Computed values

At the DFT (r2SCAN) level, oxygen vacancy (V_O) close to the interface between amorphous Al2O3 and amorphous In3GaZn2O8 (site in the amorphous Al2O3 film, 3.2 Å off interface 2, CN = 3 (Al)) (remark: one site in one model; one charge is only metastable; a nearby site is lower; a lower state of another sort isn't counted; not converged with the cell's size; a lower structure may be missing; the same calculation in HSE06 missed its lab check) shows a transition level above valence band of amorphous In3GaZn2O8 (+2/+1) of 3.11 eV and a transition level above valence band of amorphous In3GaZn2O8 (+2/0) of 2.56 eV.

According to DFT (r2SCAN), oxygen vacancy (V_O) close to the interface between amorphous HfO2 and amorphous In3GaZn2O8 (site in the amorphous In3GaZn2O8 film, 3.9 Å off interface 2, CN = 4 (In)) (remark: one site in one model; a metastable level in HSE06; the glass itself may hold the carrier; the same calculation in HSE06 missed its lab check) has a transition level above valence band of amorphous In3GaZn2O8 (+1/0) of 0.50 eV.